DFT results

CrNbSi (P-62m, hexagonal) was studied in r²SCAN with spin–orbit coupling, where its MAE per unit volume equals -0.092 MJ/m³ and its E_MAE equals -0.025 meV per magnetic atom. Within r²SCAN with spin–orbit coupling, RuCoZr2 (P4/mmm, tetragonal) is found to have a MAE per unit volume of -0.058 MJ/m³ and an E_MAE of -0.024 meV per magnetic atom. GaPt3Ni (Cmcm, orthorhombic) was studied in r²SCAN with spin–orbit coupling, where its MAE per unit volume equals 0.56 MJ/m³, its E_MAE equals 0.25 meV per magnetic atom, its anisotropy field equals 6.9 T, its magnetic hardness parameter √(K/(μ₀M_s²)) equals 4.09 and its upper limit of the energy product equals 8 kJ/m³. MnZrI6 (P-31c) was studied in r²SCAN with spin–orbit coupling, where its MAE per unit volume equals 0.0095 MJ/m³ and its E_MAE equals 0.018 meV per magnetic atom. Within r²SCAN with spin–orbit coupling, Fe3Zr2Si (P63/mmc, hexagonal) is found to have a MAE per unit volume of -0.45 MJ/m³ and an E_MAE of -0.083 meV per magnetic atom. Ti5Co4Au (P4/mmm) was studied in r²SCAN with spin–orbit coupling, where its MAE per unit volume equals 0.82 MJ/m³, its E_MAE equals 0.18 meV per magnetic atom, its anisotropy field equals 5.6 T, its magnetic hardness parameter √(K/(μ₀M_s²)) equals 2.74 and its upper limit of the energy product equals 27 kJ/m³. CuIrCoSi (F-43m, cubic) was studied in r²SCAN with spin–orbit coupling, where its MAE per unit volume equals -4.41 MJ/m³ and its E_MAE equals -1.3 meV per magnetic atom. MnLa6Sb2 (P-62m, hexagonal) was studied in r²SCAN with spin–orbit coupling, where its MAE per unit volume equals -0.034 MJ/m³ and its E_MAE equals -0.062 meV per magnetic atom. AlNi14Co (Amm2, orthorhombic) was studied in r²SCAN with spin–orbit coupling, where its MAE per unit volume equals 0.050 MJ/m³ and its E_MAE equals 0.0035 meV per magnetic atom. AlInNi6 (P4/mmm, tetragonal) was studied in r²SCAN with spin–orbit coupling, where its MAE per unit volume equals 0.034 MJ/m³. Within r²SCAN with spin–orbit coupling, Ru5WV6 (Cmmm, orthorhombic) is found to have a MAE per unit volume of 0.062 MJ/m³ and an E_MAE of 0.010 meV per magnetic atom. Within r²SCAN with spin–orbit coupling, AlCrVC (P-3m1, trigonal) is found to have a MAE per unit volume of 0.064 MJ/m³ and an E_MAE of 0.018 meV per magnetic atom. Pt3MnZr2Si4 (P-4m2, tetragonal) was studied in r²SCAN with spin–orbit coupling, where its MAE per unit volume equals 0.30 MJ/m³ and its E_MAE equals 0.30 meV per magnetic atom. Within r²SCAN with spin–orbit coupling, FeVNb2 (P4/mmm, tetragonal) is found to have a MAE per unit volume of 0.088 MJ/m³ and an E_MAE of 0.033 meV per magnetic atom. Co8MgSc3 (R3m, rhombohedral) was studied in r²SCAN with spin–orbit coupling, where its MAE per unit volume equals 0.051 MJ/m³ and its E_MAE equals 0.0065 meV per magnetic atom. Within r²SCAN with spin–orbit coupling, Co5Fe3 (Imm2, orthorhombic) is found to have a MAE per unit volume of 0.013 MJ/m³ and an E_MAE of 0.0009 meV per magnetic atom. Within r²SCAN with spin–orbit coupling, Ni7VAs2 (I4/mmm, tetragonal) is found to have a MAE per unit volume of 0.22 MJ/m³ and an E_MAE of 0.17 meV per magnetic atom. Within r²SCAN with spin–orbit coupling, SnAl2V6 (C2/m, monoclinic) is found to have a MAE per unit volume of 0.17 MJ/m³ and an E_MAE of 0.024 meV per magnetic atom. YCo2In5 (Immm) was studied in r²SCAN with spin–orbit coupling, where its MAE per unit volume equals 0.42 MJ/m³ and its E_MAE equals 0.22 meV per magnetic atom. Within r²SCAN with spin–orbit coupling, Ni9CrTi2 (P4/mmm, tetragonal) is found to have a MAE per unit volume of 0.063 MJ/m³ and an E_MAE of 0.053 meV per magnetic atom. Within r²SCAN with spin–orbit coupling, CrSbO4 (Cmmm, orthorhombic) is found to have a MAE per unit volume of 0.097 MJ/m³ and an E_MAE of 0.039 meV per magnetic atom. Within r²SCAN with spin–orbit coupling, In5MnSc (P4/mmm, tetragonal) is found to have a MAE per unit volume of -0.012 MJ/m³ and an E_MAE of -0.012 meV per magnetic atom. Within r²SCAN with spin–orbit coupling, CrLi5Br4Cl4 (Cmmm, orthorhombic) is found to have a MAE per unit volume of 0.077 MJ/m³ and an E_MAE of 0.14 meV per magnetic atom. FeCo2Pt6 (C2/m) was studied in r²SCAN with spin–orbit coupling, where its MAE per unit volume equals 4.08 MJ/m³, its E_MAE equals 1.1 meV per magnetic atom, its anisotropy field equals 12 T, its magnetic hardness parameter √(K/(μ₀M_s²)) equals 2.63 and its upper limit of the energy product equals 148 kJ/m³. Within r²SCAN with spin–orbit coupling, VAsO4 (P21/c, monoclinic) is found to have a MAE per unit volume of 0.042 MJ/m³ and an E_MAE of 0.018 meV per magnetic atom. Within r²SCAN with spin–orbit coupling, Pt2IrV (P4/mmm, tetragonal) is found to have a MAE per unit volume of 1.60 MJ/m³ and an E_MAE of 0.58 meV per magnetic atom. Within r²SCAN with spin–orbit coupling, SnCo2La2Si (P4mm, tetragonal) is found to have a MAE per unit volume of 0.62 MJ/m³, an E_MAE of 0.26 meV per magnetic atom, an anisotropy field of 6.1 T, a magnetic hardness parameter √(K/(μ₀M_s²)) of 3.47 and an upper limit of the energy product of 13 kJ/m³. Ir9CoW2 (P4/mmm, tetragonal) was studied in r²SCAN with spin–orbit coupling, where its MAE per unit volume equals 0.78 MJ/m³ and its E_MAE equals 0.83 meV per magnetic atom. Within r²SCAN with spin–orbit coupling, Ba3V2O3S4 (P63) is found to have a MAE per unit volume of 0.038 MJ/m³ and an E_MAE of 0.063 meV per magnetic atom. Within r²SCAN with spin–orbit coupling, Sc4CoRh3 (P4/mmm) is found to have a MAE per unit volume of -0.019 MJ/m³ and an E_MAE of -0.016 meV per magnetic atom. Within r²SCAN with spin–orbit coupling, Ni14MnSb (P4/mmm, tetragonal) is found to have a MAE per unit volume of 0.089 MJ/m³, an E_MAE of 0.0077 meV per magnetic atom, an anisotropy field of 0.28 T, a magnetic hardness parameter √(K/(μ₀M_s²)) of 0.42 and an upper limit of the energy product of 114 kJ/m³. GaFeMn (I4mm, tetragonal) was studied in r²SCAN with spin–orbit coupling, where its MAE per unit volume equals 0.29 MJ/m³, its E_MAE equals 0.037 meV per magnetic atom, its anisotropy field equals 0.43 T, its magnetic hardness parameter √(K/(μ₀M_s²)) equals 0.35 and its upper limit of the energy product equals 444 kJ/m³.